Calculated properties

* zinc-blende SiGe (F-43m), Ni migration by the interstitial mechanism, an ordered alloy, path: the lowest for long-range travel, charge 0: DFT (r2SCAN) (remark: not checked against measurements) lowest principal value of the saddle's elastic dipole less the ground state's orientation average (positive if it expands the crystal) -3.5 eV, middle principal value of the saddle's elastic dipole less the ground state's orientation average (positive if it expands the crystal) -3.0 eV, highest principal value of the saddle's elastic dipole less the ground state's orientation average (positive if it expands the crystal) 1.2 eV